First-principles data

Calculations on Mg on Ga's site in Mg2Ga2SeS4 [P-3m1] with r²SCAN+rVV10 with HSE06 band edges yield a transition level above valence band (0/-1) of 0.16 eV and a transition level below conduction band (0/-1) of 1.18 eV.

Calculations on a Si–Ga defect pair (SiHf–GaHf) in ordered Hf0.5Zr0.5O2 [Pc] (alloy with ordered site occupancy) with HSE06 (remark: the host may rearrange around Ga_Hf–Si_Hf(+1)) yield a transition level above valence band (+1/0) of 0.60 eV and a transition level below conduction band (+1/0) of 4.99 eV.

Calculations on La on Sr's site in Sr4SbAsO [I4mm] (site 4b at 0 0.5 0.16) with HSE06 yield a transition level above valence band (+1/0) of 1.73 eV and a transition level below conduction band (+1/0) of 0.01 eV.

With HSE06, we obtain for Nb replacing Ti (NbTi) in Bi2 O7 Ti2 [C2/m] a transition level above valence band (-2/-3) of 3.76 eV and a transition level below conduction band (-2/-3) of 0.10 eV.

Calculations on a vacancy on the Ga sublattice (VGa) in β-NaGaO2 with r²SCAN with HSE06 band edges (remark: further charges may be stable) yield a transition level above valence band (0/-2) of 3.09 eV, a transition level below conduction band (0/-2) of 1.57 eV, a transition level above valence band (-2/-3) of 4.00 eV and a transition level below conduction band (-2/-3) of 0.66 eV.

Calculations on interstitial H in P2O5 [Fdd2] with r²SCAN with HSE06 band edges yield a transition level above valence band (+1/-1) of 4.59 eV and a transition level below conduction band (+1/-1) of 3.03 eV.

With r²SCAN+rVV10 with HSE06 band edges, we obtain for a vacancy on the Mg sublattice (VMg) in ordered Mg0.5Zn0.5Se [Pmn2_1] a transition level above valence band (-1/-2) of 1.55 eV and a transition level below conduction band (-1/-2) of 1.45 eV.

With r²SCAN with HSE06 band edges, we obtain for Sn replacing Sb (Sn_Sb) in half-Heusler VRuSb a transition level above valence band (0/-1) of 0.01 eV and a transition level below conduction band (0/-1) of 1.16 eV.